compound  symmetry  case  functional  remark  spin-resolved residual resistivity for spin aligned with the starting magnetization [μΩ·cm]  residual electrical resistivity of the down-spin subband alone (initial moments taken as spin up) [μΩ·cm]
cubic OsAl intermetallic  Pm-3m  anti-site disordering, long-range order 0.75, with 1 for full order and 0 for random, initialized ferromagnetically, frozen ions, averaged over crystal directions  LDA + Kubo-Greenwood on PBEsol geometries  not checked against measurements; spin-orbit coupling, which is left out, would probably raise it; relaxed without spin  280  290
cubic Ni3Al intermetallic  Pm-3m  randomly distributed substitutional Ni on Al sites, 12% of Al sites or 2.9 defects per 100 total sites, initial magnetic moments parallel, no phonons, isotropic average  r2SCAN + Kubo-Greenwood on PBEsol geometries  the extrapolation to zero broadening is over 20% unsure; may be somewhat high, as the method gives the perfect crystal a resistivity too; spin-orbit coupling, which is left out, would probably raise it; functionals differ widely on it; any ferromagnetism of this host is weak, and may not be real; this functional tends to overestimate metals' moments  22  94